First-principles data

Within a mean-field microkinetic model on r²SCAN+rVV10//rev-vdW-DF2 (worse than guessing on published processes), Ir-on-Ir(111) thermal ALD with Ir[MeC(NMe)2](CO)2 and CH3CH(CH3)OH half-cycles (doses: 10 Pa for 2 s then 100 Pa for 10 s, with 5 s purges, Me-amd: N,N'-dimethylacetamidinate) (remark: this model missed its lab check; the model has no sink for the precursor's carbon, so any that stays limits growth; no growth of Ir, with solid C favoured; that may be false, as this functional puts deposition too far uphill; not yet steady) is found to have a net Ir growth per cycle (100 °C) of 0.0075 atoms/nm² and a net Ir growth per cycle (200 °C) of 0.13 atoms/nm².